First-principles data

Within N12, tetragonal Tl₂MnF₄ (space group I4/mmm, #139) is found to have a lowest optical phonon frequency at Γ (imaginary shown as negative) of 25.69 1/cm.
MoPd3 (space group P63/mmc) was studied in EAM (force field), where its lowest optical phonon frequency at Γ (imaginary shown as negative) equals 65.85 1/cm.
Within DFT (PBEsol), tetragonal Y₂CuAl (space group P4/mmm, #123) is found to have a lowest optical phonon frequency at Γ (imaginary shown as negative) of 110.3 1/cm.
Within MACE-MPA-0 (machine-learned potential), tetragonal Mg₂AuAlTe₄ (space group I4̄2m, #121) is found to have a lowest optical phonon frequency at Γ (imaginary shown as negative) of 18.17 1/cm.
rhombohedral CdScPS (space group R3m, #160) was studied in PET-OMAD-S (machine-learned potential), where its lowest optical phonon frequency at Γ (imaginary shown as negative) equals 37.38 1/cm.
tetragonal Ti₂TaMoRh₂ (space group P4mm, #99) was studied in r2SCAN meta-GGA, where its lowest optical phonon frequency at Γ (imaginary shown as negative) equals 50.76 1/cm.
orthorhombic AlBiTe (space group Pnma, #62) was studied in PET-OMat-S (machine-learned potential) (remark: doubtful: it relaxed to a cell whose proportions differ from the given one's by over 8%), where its lowest optical phonon frequency at Γ (imaginary shown as negative) equals 23.85 1/cm.
Within PET-OMat-S+D3(BJ) (machine-learned potential), monoclinic MgAgGaSe₃ (space group Cm, #8) is found to have a lowest optical phonon frequency at Γ (imaginary shown as negative) of 29.54 1/cm.
Within PET-OMat-S (machine-learned potential), AgCuHgGeS4 (space group Ama2) is found to have a lowest optical phonon frequency at Γ (imaginary shown as negative) of 20.51 1/cm.
Within PET-MAD-S 1.6 (machine-learned potential), tetragonal K₂I₃BrF₂ (space group I4mm, #107) is found to have a lowest optical phonon frequency at Γ (imaginary shown as negative) of 41.41 1/cm.
Within MACE-MPA-0 (machine-learned potential), tetragonal Fe₂AlSi (space group P4/mmm, #123) is found to have a lowest optical phonon frequency at Γ (imaginary shown as negative) of 191.7 1/cm.
Within PET-OMat-S (machine-learned potential), orthorhombic Mo₃MnIr₄ (space group Cmmm, #65) is found to have a lowest optical phonon frequency at Γ (imaginary shown as negative) of 88.90 1/cm.
Within SevenNet-l3i5 (machine-learned potential), cubic PbCa₃O₄ (space group Pm3̄m, #221) is found to have a lowest optical phonon frequency at Γ (imaginary shown as negative) of -108.5 1/cm.
SnZn2SeS2 (space group C2/m) was studied in DFT (PBEsol), where its lowest optical phonon frequency at Γ (imaginary shown as negative) equals -98.75 1/cm.
Within PET-OMat-S (machine-learned potential), tetragonal Hf₂FePdP₂ (space group P4̄m2, #115) is found to have a lowest optical phonon frequency at Γ (imaginary shown as negative) of 98.21 1/cm.
Within PET-OMat-S (machine-learned potential), tetragonal TmMn₂Sn₂ (space group I4/mmm, #139) is found to have a lowest optical phonon frequency at Γ (imaginary shown as negative) of 63.85 1/cm.
21H-carborundum (space group P3m1, #156) (-3% equibiaxial strain in (0001)) was studied in DFT (PBEsol), where its lowest optical phonon frequency at Γ (imaginary shown as negative) equals 43.56 1/cm, its average high-frequency dielectric constant equals 7.079, its mean long-wavelength refractive index equals 2.661 and its Δn (ne − no) equals 0.088. When unstrained SiC (moissanite, P63mc) is measured, the refractive index is 2.69 (single crystal). When unstrained SiC (phase not stated) is measured, the size of the birefringence is 0.043 (visible). When unstrained SiC (α) is measured, the electronic permittivity is 6.7 (from n squared).
Within SevenNet-l3i5 (machine-learned potential), triclinic K₂Sb₂SSe₃ (space group P1, #1) is found to have a lowest optical phonon frequency at Γ (imaginary shown as negative) of 30.75 1/cm.
Within DFT (PBEsol), orthorhombic Rh₅Al₃ (space group Cmmm, #65) is found to have a lowest optical phonon frequency at Γ (imaginary shown as negative) of -40.47 1/cm.
tetragonal Fe₅Ir₄ (space group I4/mmm, #139) was studied in PET-OMat-S (machine-learned potential) (remark: not the ground state), where its lowest optical phonon frequency at Γ (imaginary shown as negative) equals 98.13 1/cm.
Hf2CBi (space group P63/mmc) was studied in SevenNet-0 (machine-learned potential), where its lowest optical phonon frequency at Γ (imaginary shown as negative) equals 30.45 1/cm.
Within PET-MAD-S 1.6 (machine-learned potential), rhombohedral Ge₃ZnS₄ (space group R3̄m, #166) is found to have a lowest optical phonon frequency at Γ (imaginary shown as negative) of -117.3 1/cm.
tetragonal Pb₂MgSi₂O₇ (space group P4̄2₁m, #113) was studied in SevenNet-0 (machine-learned potential), where its lowest optical phonon frequency at Γ (imaginary shown as negative) equals 31.80 1/cm.
Within MACE-MPA-0 (machine-learned potential), rhombohedral Ga₃Al₂PSb₄ (space group R3m, #160) is found to have a lowest optical phonon frequency at Γ (imaginary shown as negative) of 34.41 1/cm.